DFT results

## OsAl (Pm-3m), interstitial B, under 1 bar each of B2H6 and H2, if no compound forms
PBEsol on rescaled r2SCAN geometries results
remark: not checked against measurements; beyond the dilute limit, so only a formal value
log₁₀ solubility of B (B/host atomic ratio) at 800 °C: 0.8

## freestanding anatase (I41/amd) TiO2 (001) slab with 10 cation layers, pristine surface
r2SCAN+rVV10 results
remark: this method missed its lab check
bulk-referenced out-of-plane strain between cation planes 1 and 2 (labeled from the surface, two-face average): -2.8 %
bulk-referenced out-of-plane strain between cation planes 2 and 3 (labeled from the surface, two-face average): 0.3 %
bulk-referenced out-of-plane strain between cation planes 3 and 4 (labeled from the surface, two-face average): -0.1 %
bulk-referenced out-of-plane strain between cation planes 4 and 5 (labeled from the surface, two-face average): -0.2 %
bulk-referenced out-of-plane strain between cation planes 5 and 6 (labeled from the surface, two-face average): -0.1 %

## bare wurtzite ZnO(10-10), ordered monolayer of the phosphonic acid C4H11O3P (R-PO(OH)2 → RPO3H* + H*, R = butyl, H* on a surface anion), 2.98 molecules per nm², 1 per cell
BEEF-vdW on rev-vdW-DF2 geometries results
remark: not checked against measurements
ΔE_rxn per molecule (vs uncoated surface + gas, negative if favourable): -3.18 eV

## wurtzite ZnO with Mg on 16.7% of the cation sites, stress-free, one quasi-random Zn40Mg8O48 cell, single domain
HSE06 results
remark: not checked against measurements
stiffness matrix element C11: 211 GPa
stiffness matrix element C12: 118 GPa
stiffness matrix element C13: 102 GPa
stiffness matrix element C33: 209 GPa
stiffness matrix element C44: 45 GPa

## an adlayer of C2H4 on Si-terminated IrSi(011) (axes b < a < c), 1.57 nm² cell
r2SCAN+rVV10//rev-vdW-DF2 results
remark: not checked against measurements; a forced packing, past saturation; lies above a mixture of thinner and denser layers in rev-vdW-DF2
mean adsorption energy (per adsorbate, negative for favorable adsorption) at a surface density of 5.7 nm⁻²: -1.26 eV

## EtOH adsorbed on bare β-Ga2O3(010), associative (non-dissociative) adsorption at 0.73 nm⁻²
r2SCAN+rVV10 results
remark: the surface is metastable, as it has a lower form
shortest interfacial O-Ga bond, adsorbate O to substrate Ga: 1.94 Å
shortest hydrogen bond (O-H···O), adsorbate H to acceptor: 1.47 Å
maximum change in O–H bond length upon adsorption: 0.093 Å
maximum change in C–O bond length upon adsorption: 0.028 Å

## dried a-SiO2 slab with a free OH coverage of 1.4 nm⁻² and strained Si exposed at the surface, Cl atom (bonded to Ta; one of 5 alike) of intact adsorbed TaCl5, adsorbate coverage of 0.69 per nm²
r2SCAN+rVV10 results
remark: one small patch, and a learned potential made the glass; the surface is metastable, as it has a lower form; at best metastable, as a reacted form is lower; a bond of the surface opens
r(Cl-Ta): 2.31 Å
z coordinate relative to the highest non-hydrogen atom of the slab without adsorbate: 2.4 Å

## clean In2O3(111) slab with the bixbyite structure, ligand transfer O* + NbCl5 → O-NbCl4* + Cl*, which hands Cl to a top In atom (originally bonded to 5 O), 1.78 nm² supercell
rev-vdW-DF2//r2SCAN+rVV10 results
remark: not checked against measurements; a higher saddle may lie on the way; other bonds change too
activation barrier in the reverse direction: 1.77 eV

## CH3CH(CH3)CH2C(CH3)CH3 adsorbed on the Ru(10-15) surface
RPBE//rev-vdW-DF2 results
remark: the same calculation in rev-vdW-DF2 missed its lab check
E_f (vs. CH4(g), H2(g)): 5.82 eV

## lanthanum- and titanium-doped Pca2_1 Hf0.5Zr0.5O2 with the two dopants on 6.25% and 3.12% of the cation sites respectively and 1.56% of the O sites vacant for charge compensation, zero external stress, one Zr15Hf14La2TiO63 SQS supercell, one domain, index 1 for the long axis and 3 for the polar axis, pointing along P relative to fluorite
HSE06 results
remark: not checked against measurements
stiffness matrix element C11: 276 GPa
stiffness matrix element C22: 367 GPa
stiffness matrix element C33: 362 GPa
stiffness matrix element C23: 114 GPa
stiffness matrix element C13: 77 GPa
stiffness matrix element C12: 103 GPa

## Ge-doped antipolar o-ZrO2 (Pbca) with Ge on 6.25% of cation sites and 1.56% of O sites vacant without charge compensation, unstressed, disorder represented by a single Zr30Ge2O63 quasirandom cell
r2SCAN+rVV10 results
remark: not checked against measurements
shortest edge length of the pseudo-cubic unit cell: 5.029 Å
intermediate pseudocubic lattice constant: 5.085 Å
maximum pseudocubic lattice parameter: 5.248 Å

## sulfur at the Σ9 (221)[1-10] symmetric tilt grain boundary in fcc copper, replacing Cu at the most open boundary site, coverage of one solute atom per 0.77 nm²
r²SCAN results
remark: this method missed its lab check
dopant or impurity segregation energy, bulk Cu substitutional site as zero (negative if trapped): -0.57 eV